[ωB97M-V/SMD//B3LYP-D4] first intermediate in the aqueous cleavage of the Si-N bond of SiF3-N(SiH3)2 (a cluster model of silicon nitride) by two HF, 3 further explicit waters, etchant at 1 mol/L, its parts already together, associative path; at this point: adduct: bond order (Wiberg) of the Si–N linkage to the departing fragment = 0.75, net atomic charge of the silicon centre from intrinsic atomic orbitals = 2.00 e, partial charge on the leaving nitrogen from intrinsic atomic orbital analysis = -1.34 e
[ωB97M-V/SMD//B3LYP-D4] third transition state in the aqueous cleavage of the Si-N bond of Si(OSiH3)2(NH2)-NHSiH3 (a cluster model of silicon oxynitride) by F⁻, 3 further explicit waters, etchant at 1 mol/L, associative path; at this point: Si-O forms and H transfer: bond order (Wiberg) of the Si–N linkage to the departing fragment = 0.72, net atomic charge of the silicon centre from intrinsic atomic orbitals = 1.82 e, partial charge on the leaving nitrogen from intrinsic atomic orbital analysis = -1.17 e, bond order (Wiberg) of the nascent Si–O bond = 0.12